Pd3NiGe8 (palladium nickel germanide) [C2] | PET-OMat-S (machine-learned potential) | energy of formation: -0.2 eV/atom